| Crystal | Space group | System | Theory | Result |
|---|---|---|---|---|
| α-MoB2 | P6/mmm | Cr substituting for Mo, 1 in 8 | PBEsol | near-Fermi-level density of states (DOS, window half-width ≈ 0.4 eV) 0.518 states/eV per atom; spin polarization near the Fermi level 6.73 %; largest atomic spin magnetic moment 1.367 μ_B |
| MgB2C2 | Pnnm | neutral C-on-B antisite defect, 60-site supercell | r2SCAN | mean radial shift ⟨Δr⟩ of the defect's first neighbours (negative if inward) -0.071 Å; largest displacement of a host atom 0.146 Å |